{"formula": "CuCo3Ni2S8", "sg": "R3m", "case": "neutral Cu-on-Co antisite, 28-atom cell, from the pure elements", "xc": "DFT (r2SCAN)", "defect formation energy [eV]": 1.55}
{"formula": "V3Rh5", "sg": "Amm2, orthorhombic", "xc": "DFT-PBEsol", "enthalpy of formation [eV per atom]": -0.38}
{"formula": "NbPd2Al3", "sg": "P4/mmm, tetragonal", "case": "Mn-for-Nb substitution, sublattice concentration 1/4", "xc": "MS-B86bl", "remark": "doubtful: it includes the strain energy of another functional's geometry", "energy of substitution [eV]": 0.39}
{"formula": "TiTaW2", "sg": "P4mm, tetragonal", "case": "neutral Ti vacancy, 32 atoms/cell", "xc": "r2SCAN+SOC", "density of states within about 0.4 eV of the Fermi energy [states/eV per atom]": 0.977}
{"formula": "(110)-oriented Co4Ga3Ge surface", "sg": "P4/mmm, tetragonal", "case": "10.0 Å thick layer", "xc": "hybrid DFT (HSE06)", "magnetization M [μB/atom]": 0.66}
{"formula": "ZnIn2S2Se2", "sg": "P1, triclinic", "case": "Cd-for-Zn substitution, sublattice concentration 1/5", "xc": "DFT (r2SCAN)", "theoretical max. energy gap near EF [eV]": 1.667, "theoretical highest occupied to lowest unoccupied eigenvalue gap [eV]": 1.667}
{"formula": "Cu6InO8Cl", "sg": "Fm-3m", "case": "neutral O vacancy, 32-atom cell", "xc": "hybrid DFT (HSE06)", "density of states within about 0.4 eV of the Fermi energy [states/eV per atom]": 0.325}
{"formula": "(110)-oriented ordered Mg0.5Zn0.5Sc surface", "sg": "P4mm, tetragonal", "case": "4.4 Å thick layer", "xc": "HSEsol", "density of states within about 0.2 eV of the Fermi energy [states/eV per atom]": 0.711}
{"formula": "Mn4CoNiAl2", "sg": "P-4m2, tetragonal", "xc": "SOGGA", "remark": "doubtful", "density of states within about 0.4 eV of the Fermi energy [states/eV per atom]": 0.730, "spin polarization ratio near the Fermi energy [%]": 15.68, "maximum spin magnetic moment on a single atom [μB]": 2.572}
{"formula": "CsNaPtAs2", "sg": "Cmcm, orthorhombic", "xc": "PET-OMat-S+D3(BJ) (machine-learned potential)", "remark": "doubtful: it relaxed to a cell whose proportions differ from the given one's by over 8%; without LO-TO splitting", "maximum zone-center phonon frequency (no LO-TO splitting) [cm-1]": 271}
{"formula": "Ca2Ni3P4", "sg": "P-4m2, tetragonal", "case": "neutral Ca vacancy, 36-atom supercell, referenced to the pure elements", "xc": "DFT-PBEsol", "defect formation energy [eV]": 3.81}
{"formula": "TiCo2Ni3Al4", "sg": "P4mm", "xc": "DFT-PBEsol", "density of states within about 0.4 eV of the Fermi energy [states/eV per atom]": 0.665, "arithmetic mean of the Voigt and Reuss shear moduli [GPa]": 66.33, "polycrystalline Young's modulus (Hill) [GPa]": 177.3, "elastic stiffness constant C11 [GPa]": 209.1, "elastic stiffness constant C12 [GPa]": 169.5, "elastic stiffness constant C13 [GPa]": 159.6}
{"formula": "ordered Si0.5Ge0.5", "sg": "Pmm2, orthorhombic", "case": "Mg-for-Si substitution (site 3 of 5), sublattice concentration 1/16", "xc": "DFT (r2SCAN)", "theoretical highest occupied to lowest unoccupied eigenvalue gap [eV]": 0.000}
{"formula": "half-Heusler MgPtSn", "case": "neutral Pt vacancy, 24-atom supercell, referenced to the pure elements", "xc": "optB86b-vdW", "remark": "doubtful: it includes the strain energy of another functional's geometry", "defect formation energy [eV]": 2.18}
{"formula": "stannite-type Cu2CdSiTe4", "case": "Se-for-Cu substitution, sublattice concentration 1/8", "xc": "DFT (r2SCAN)", "energy of substitution [eV]": 1.85}
{"formula": "LiLa2MoO6", "sg": "P21/c", "case": "neutral La vacancy, 40-atom cell", "xc": "r2SCAN50", "remark": "doubtful", "theoretical max. energy gap near EF [eV]": 5.181}
{"formula": "(100)-oriented RaAg2SnSe4 surface", "sg": "I222, orthorhombic", "case": "10.5 Å thick layer", "xc": "BEEF-vdW", "remark": "doubtful: the cells may differ in a second way, such as a distortion that only some of them made, so their differences needn't come from the stated change", "theoretical minimum direct energy gap [eV]": 0.822}
{"formula": "BaAgSn", "sg": "P4/nmm", "case": "neutral Ag-on-Sn antisite, 24-atom cell", "xc": "TM", "density of states within about 0.4 eV of the Fermi energy [states/eV per atom]": 0.594}
{"formula": "Pt7Sn", "sg": "Fm-3m, cubic", "case": "neutral Pt vacancy (next to 12 Pt), 32 atoms/cell", "xc": "optB88-vdW", "density of states within about 0.4 eV of the Fermi energy [states/eV per atom]": 1.022}
{"formula": "(100)-oriented Co3Ni8 surface", "sg": "C2/m, monoclinic", "case": "3.8 Å thick layer", "xc": "DFT (r2SCAN)", "γ_surf [J/m2]": 2.67}
{"formula": "Ba2CuAsO", "sg": "P21/m", "xc": "SOGGA11", "remark": "doubtful", "electron effective mass [mₑ]": 0.80}
{"formula": "KCO2H", "sg": "Cmcm", "xc": "hybrid DFT (HSE06)", "theoretical energy band gap [eV]": 6.22}
{"formula": "(0001)-oriented Sc3Rh2 surface", "sg": "P-3m1, trigonal", "case": "5.5 Å thick layer", "xc": "DFT-PBEsol", "work function φ [eV]": 2.80}
{"formula": "Sc3ZrSn2N2", "sg": "P3m1, trigonal", "case": "Mo-for-Zr substitution, sublattice concentration 1/4", "xc": "r2SCAN+SOC", "density of states within about 0.4 eV of the Fermi energy [states/eV per atom]": 0.382}
{"formula": "(010)-oriented Zr2IrZn surface", "sg": "P21/m, monoclinic", "case": "6.5 Å thick layer", "xc": "MACE-MPA-0 (machine-learned potential)", "γ_surf [J/m2]": 1.67}
{"formula": "Ga7N3P4", "sg": "Cm, monoclinic", "case": "Si-for-Ga substitution (site 4 of 7), sublattice concentration 1/21", "xc": "PET-OMat-S (machine-learned potential)", "energy of substitution [eV]": -0.48}
{"formula": "Ni2B2ClF9", "sg": "P1, triclinic", "case": "short dopant–dopant distance", "xc": "DFT (r2SCAN)", "remark": "not the ground state", "shortest Cl–Cl distance [angstrom]": 2.885}
{"formula": "In2Ga2Se3Te", "case": "neutral Se vacancy (site 3 of 3) in a sheet, 32-atom supercell, referenced to the pure elements", "xc": "DFT (r2SCAN)", "defect formation energy [eV]": 2.38}
{"formula": "Ag2In3", "sg": "P4/mbm", "case": "(100) surface, 11.2 Å film", "xc": "mBEEF", "remark": "doubtful", "work function φ [eV]": 4.24}
{"formula": "Sc5SiSe2S2", "sg": "C2/m, monoclinic", "xc": "HSE12s", "cell volume per atom [Å³/atom]": 19.2}
{"formula": "Ta3NbNi4Si4", "sg": "Pm", "xc": "DFT-PBEsol", "cell volume per atom [Å³/atom]": 13.2}
{"formula": "K2NaNbSe4", "sg": "I-42m, tetragonal", "xc": "DFT (r2SCAN)", "direction-averaged hole mass mh (harmonic mean) [mₑ]": 0.894}